Task: estimate the GGA-PBEsol result for Co (Fm-3m).
Answer: atomic magnetic moment of Co 1.66 μB